According to r2SCAN, ZrO2 in the tetragonal P42/nmc structure with Mg replacing 6.25% of the cations, charge-balanced by vacancies on 3.12% of the O sites (lattice-matched to the polar phase's (111) plane under -2% biaxial strain, own minimum-energy orientation, cation disorder from a single Zr30Mg2O62 SQS) (remark: the same calculation in r2SCAN+rVV10 missed its lab check) has an energy relative to the antipolar Pbca film of -1.9 meV per formula unit.